Calculated properties

[DFT (LDA)] CoPtNi2SiGe in Imm2: average DOS within approximately ±0.4 eV of the Fermi level = 0.740 states/eV per atom